First-principles data

a single Cu adatom on one layer of pseudomorphic Ni on Cu(100); GGA-PBEsol (remark: the same calculation in r2SCAN+rVV10 missed its lab check on metal adatoms; the added element's arrangement is assumed); energy of adsorption from the free atom (negative for stable adsorption) -3.829 eV
lone Cu adatom on two epitaxial Pd monolayers strained to the in-plane lattice of the underlying W(110); r2SCAN+rVV10 (remark: this method missed its lab check on metal adatoms; the added element's arrangement is assumed); energy of adsorption from the free atom (negative for stable adsorption) -3.600 eV
lone tungsten adatom on a pseudomorphic Pt monolayer film on Ru(0001); r2SCAN+rVV10 (remark: this method missed its lab check on metal adatoms; the added element's arrangement is assumed); energy of adsorption from the free atom (negative for stable adsorption) -4.390 eV